Calculated properties

Task: estimate the r2SCAN result for interstitial O near the interface of amorphous HfO2 on amorphous Al2O3 (3.1 Å into the amorphous HfO2 from interface 1, bonded to 2 Hf + 1 O at charge +2, bonded to 3 Hf at charge -2) (remark: one site in one model; a metastable level in HSE06; the glass itself may hold the carrier; includes a wider rearrangement of the stack; the defect moves or rebonds away from this site; not converged with the cell's size; the same calculation in HSE06 missed its lab check).
Answer: 0/-1 CTL referenced to the VBM of amorphous HfO2 0.82 eV and -1/-2 CTL referenced to the VBM of amorphous HfO2 0.53 eV

Task: estimate the HSE06 result for an O vacancy with added H near the interface of amorphous HfO2 on amorphous SiO2 (0.8 Å into the amorphous SiO2 from interface 1) (remark: one site in one model; the passivant doesn't stay bonded at the defect; this method missed its lab check).
Answer: +3/+1 CTL referenced to the VBM of amorphous HfO2 1.96 eV